Computed values

crystal	space group	system	theory	remark	surface energy [J/m²]	lab value
Sc5Co4Ga(110) surface	No. 123	8.8 Å film	LDA	doubtful: it includes the strain energy of another functional's geometry	1.9	-
Hf2NbVN4(010) surface	No. 8	6.2 Å film	r2SCAN+rVV10	-	3.0	-
Al4N2PAs(11-20) surface	No. 156	3.5 Å film	r2SCAN	-	0.3	-
WFePt2(110) surface	No. 123	3.8 Å film	HSEsol	doubtful: it includes the strain energy of another functional's geometry	2.7	-
TiW2Mn(110) surface	No. 216	10.8 Å film	PBEsol	-	3.2	-
K2Pt(311) surface	No. 225	11.3 Å film	vdW-DF3-opt1	doubtful: it includes the strain energy of another functional's geometry	0.4	-
MgZn3SSe3(010) surface	No. 8	8.0 Å film	HSE06	-	0.4	-
Sc2Te3 (scandium sesquitelluride)	No. 148	(10-10) surface, 8.1 Å film	LDA	doubtful: it includes the strain energy of another functional's geometry	0.6	-
Ag4Cu3Al(11-20) surface	No. 160	5.6 Å film	EAM (force field)	-	1.2	-
Cd3HgTe4(11-20) surface	No. 156	11.5 Å film	TM	doubtful: it includes the strain energy of another functional's geometry	0.2	-
Al2O3	P21/c	(001) surface, 7.5 Å film	r2SCAN+D3(BJ)-ATM	-	1.6	Al2O3 (phase not stated): mean surface energy 0.905 J/m² (face)
Ta2NbO6(101) surface	No. 136	8.6 Å film	PBEsol	-	1.7	-
Sr2Sn3O8(110) surface	No. 12	16.7 Å film	rigid-ion Morse (force field)	-	1.2	-
MnPt2Al	P4/mmm	(110) surface, 16.1 Å film	r2SCAN	not the ground state	1.7	-
Pb8Te	I4/mmm	(001) surface, 10.0 Å film	r2SCAN+SOC	doubtful: it includes the strain energy of another functional's geometry	0.2	-
ZnAl(100) surface	No. 129	7.0 Å film	r2SCAN	-	1.0	-
Rh3Sn	P63/mmc	(10-10) surface, 9.6 Å film	OFR2	doubtful: it includes the strain energy of another functional's geometry	1.5	-
PdNi2Sn4	C2/m	(110) surface, 3.9 Å film	r2SCAN	-	1.1	-
KScSe2(11-20) surface	No. 166	5.9 Å film	r2SCAN	-	0.6	-
CaPd4Sn2(101) surface	No. 140	8.7 Å film	LDA	doubtful: it includes the strain energy of another functional's geometry	1.5	-
V3W3Mo2(100) surface	No. 71	4.6 Å film	r2SCAN	-	3.6	-
Y3N2(11-20) surface	No. 166	5.2 Å film	HSE03	doubtful: it includes the strain energy of another functional's geometry	1.5	-
LiCaBi(100) surface	No. 62	3.8 Å film	r2SCAN+D3(BJ)-ATM	-	0.7	-
Sc4In2O(001) surface	No. 139	7.5 Å film	WC	doubtful: it includes the strain energy of another functional's geometry	0.8	-
V2Mo13(100) surface	No. 2	10.2 Å film	PBEsol	-	3.5	-
Hf2TaGe2	P4/mbm	(100) surface, 10.3 Å film	GAM	doubtful: it includes the strain energy of another functional's geometry	2.7	-
Ru3RhPt2(11-20) surface	No. 156	8.1 Å film	r2SCAN	-	2.9	-
SrPdZnGe2(100) surface	No. 119	6.4 Å film	HSE06	doubtful: it includes the strain energy of another functional's geometry	1.0	-
LuScO3 (lutetium scandium oxide)	No. 62	(100) surface, 5.6 Å film	r2SCAN	-	1.5	-
Sc4InBiN2(11-20) surface	No. 187	4.9 Å film	PBEsol	-	1.4	-
SrNiO3	Pnma	(001) surface, 10.7 Å film	MACE-MPA-0 (machine-learned potential)	doubtful	1.0	-
SrCuGe(110) surface	No. 109	12.1 Å film	r2SCAN	-	0.9	-